Simulation summary

| Formula | Case | Method | Remark | ΔE_diss(0 K) [eV] |
|---|---|---|---|---|
| unimolecular decomposition TeF₄⁻ → F⁻ + TeF₃ in vacuum | - | ωB97M-V//ωB97X-D3(BJ) | not checked against measurements | 3.07 |
| CaH⁻ → H⁻ + Ca (gas phase) | - | ωB97M-V//ωB97X-D3(BJ) | not checked against measurements | 1.75 |
| the gas-phase dissociation c-C3F6⁺ (rearranged) → C3F5 (SMILES F[C]1C(F)(F)C1(F)F) + F⁺ | parent molecule: hexafluorocyclopropane | ωB97M-V//ωB97X-D3(BJ) | not checked against measurements | 12.39 |
| gas-phase dissociation SeMeBr⁻ → SeMe⁻ + Br | - | ωB97M-V//ωB97X-D3(BJ) | not checked against measurements | 2.01 |